We ran r2SCAN ΔSCF on an In atom (with a share of the trapped electrons; neighbours O at 2.10, 2.19 and 2.23 Å; nearest metal Zn at 2.65 Å; 2.6 Å from the defect) at interstitial H (charge -1; as a hydroxyl; nearest metals Ga at 2.4 Å, In at 2.6 Å, In at 2.6 Å, Zn at 3.0 Å and Ga at 3.2 Å) in melt-quenched amorphous InGaZnO₄ (quench rate 270 K/ps) (remark: not checked against measurements; a learned potential made the glass; it may ionize in a larger cell; metals trap two of the electrons, and in HSE06 such forms are almost never as stable as charge +1; includes a lasting rearrangement of the glass; without the cell's charged background, about 0.2 eV higher per unit of positive charge) and found that its In 3d core-level binding energy shift relative to the In average in the defect-free film is -0.74 eV.